monoclinic Sr₃Hf₃Al₁₆ (C2/m) (biaxial ε∥ = -2%, (001) plane) was studied in PBE, where its mean atomic volume equals 20.4 A^3/atom.

Within PBEsol, GaIn2As3 (Cmcm) (at 3 GPa) is found to have a maximum distance from In to its first-shell neighbors of 2.775 Å and a volume change of -5.770 %.

Within PBE, InPS4 (I-4) (-2% biaxial strain in the (001) plane) is found to have an a of 5.732 Å, a c of 9.336 Å, a density ρ of 2.967 g/cc, a mean nearest-neighbour distance of 2.136 Å, a minimum first-shell coordination distance d_min of S of 2.059 Å and a maximum distance from S to its first-shell neighbors of 2.059 Å. Measurements on unstrained InPS4 (tetragonal, I-4) find a = 5.59 Å and a density of 3.177 g/cm³ (calculated from X-ray cell).

Within r²SCAN, MnCo2Ge (Fm-3m) is found to have a Debye temperature from elastic constants of 513.6 K.